First-principles data

Cu2CdGeSTe3 (space group Cm), Br substituting for Te (site 1 of 2), 1 in 12; optB88-vdW (remark: doubtful: it includes the strain energy of another functional's geometry); substitution energy -0.41 eV
In$_{2}$CdGa$_{5}$Se$_{6}$S$_{2}$ (space group Cm), mid pair; vdW-DF-cx (remark: doubtful: it includes the strain energy of another functional's geometry); interaction energy of the pair (negative for attraction) 0.193 eV
HfPd4Au4 (space group I4/mmm); DFT (PBEsol); density of states within about 0.2 eV of the Fermi level 0.245 states/eV per atom
Ca2VO4 (space group Pbam), (010) surface, 13.7 Å film; LDA+U (remark: doubtful: it includes the strain energy of another functional's geometry); surface energy 1.61 J/m2